DFT results

rhombohedral F1 O2 Y1 Zn1 in R3m / r2SCAN / shear modulus of elasticity 51 GPa / Young's modulus of elasticity 135 GPa
SrCu3O4 in Pm-3n / r2SCAN / shear modulus of elasticity 78 GPa / Young's modulus of elasticity 200 GPa